1. I-42d ZnSnAs2(100) on F-43m InAs(100), fit 3: HSE06 (remark: not checked against measurements) valence offset (film less substrate) 0.14 eV, conduction offset (film less substrate) 0.51 eV
2. amorphous ErLaO3 on Si: dielectric-dependent PBE0 (remark: a learned potential made the glass; this method failed its lab check; 4f levels left out) calculated insulator gap 5.273 eV